Rb2SiS3 (C2/m, #12)
functional: derived from HSE06, and from the study of self-trapping (r2SCAN, with the carrier's self-interaction removed), with any spin-orbit correction
calculated bandgap with any SOC correction, minus the depth of the hole polaron level: 2.53 eV